According to r2SCAN+rVV10, a P6/mmm AlB2 (10-12)/Fd-3m Si (100) junction (remark: this method failed a lab check: work of separation) has a work of separation of 2.20 J/m². According to r2SCAN+rVV10, a Fm-3m SrS (100)/P6_3/mmc BN (0001) junction has a work of separation of 0.33 J/m², a shortest distance across of 3.41 Å and an interface dipole of 0.26 eV. At the r2SCAN+rVV10 level, an I-42d CdSnP2 (101)/P3_121 Te (10-10) junction shows a work of separation of 0.58 J/m², a shortest distance across of 2.50 Å and an interface dipole of -0.32 eV. According to r2SCAN+rVV10, Pm-3m Ni3Ge(111) on Fm-3m Pd(111) has a work of separation of 3.60 J/m², a shortest distance across of 2.37 Å and a contact potential of -0.20 eV.